Calculated properties

When Cd1 Cu2 Se1 Sn1 Te3 (Cm) is calculated with r2SCAN+rVV10, the avg. Bader charge (Cu) is 0.27 e, the avg. Bader charge (Cd) is 0.62 e, the avg. Bader charge (Sn) is 0.87 e, the avg. Bader charge (Te) is -0.44 e and the avg. Bader charge (Se) is -0.71 e.

When Br4 K2 Te1 (I4/mmm) is calculated with r2SCAN+rVV10, the electron effective mass m_n* (density of states) is 2.2 m_0, the 300 K effective density of conduction-band states N_C is 8.4e+19 per cm³, the spacing of the two lowest CBs is 0.76 eV, the m_h is 4.6 m_0, the valence-band density-of-states effective mass is 5.4 m_0 and the valence-band effective DOS at 300 K is 3.2e+20 per cm³.

We ran r2SCAN+U on BaCoP2O7 (P-1) and found that its C24 is 2.8 GPa, its C25 is 10.5 GPa, its C26 is -1.0 GPa, its C34 is -0.6 GPa, its C35 is -7.9 GPa and its C36 is 6.0 GPa.

We ran r2SCAN+rVV10 shifted to the HSE06 gap on Br6 Pu2 Tl1 (P-31m) and found that its refractive index at 589 nm (E ⊥ c) is 2.04 and its real part of the refractive index for E ∥ c at 589 nm is 2.12.

When KMg2AlF8 (C2/m) is calculated with HSE, the computed minimum direct band gap is 8.84 eV and the computed E_g^SOC is 8.84 eV.

When B1 Cs1 Li2 S3 (Pnma) is calculated with r²SCAN, the b-axis hole effective mass is 1.3 m_0, the effective hole mass along the crystallographic c axis is 3.9 m_0 and the hole effective mass along the a axis is 7.7 m_0.

When MoPd2Au (R-3m) is calculated with r²SCAN, the ε′(633 nm) is -8.6 and the imaginary relative permittivity (2nk) at 633 nm is 24.

We ran r2SCAN+U on F8 K3 Li2 V1 (P-3m1) and found that its effective mass of electrons is 30.00 m_0.